Calculated properties

Task: estimate the r²SCAN result for a (110)-oriented RhSrGe2 surface [Cmcm, #63].
Answer: surface formation energy 0.92 J m-2